PET-MAD-S 1.6 (machine-learned potential) predicts that Sr2Mg2Zn2Si3Ge [C2] (remark: without LO-TO splitting) has a top zone-centre optical mode of 369 cm⁻¹.

Stillinger-Weber (force field) predicts that ZnCd5SSe5 [R3, No. 146] (+1% biaxial strain in the (0001) plane, other dimensions held) (remark: without LO-TO splitting) has a top zone-centre optical mode of 349 cm⁻¹.

DFT (r2SCAN) predicts that intermetallic HfAuCu4 [F-43m, No. 216] (+2% biaxial strain in the (001) plane, other dimensions held) (remark: without LO-TO splitting) has a top zone-centre optical mode of 312 cm⁻¹.

PET-MAD-S 1.6+D3(BJ) (machine-learned potential) gives Sb4TeSe5 [Cm] (remark: without LO-TO splitting) a top zone-centre optical mode of 201 cm⁻¹.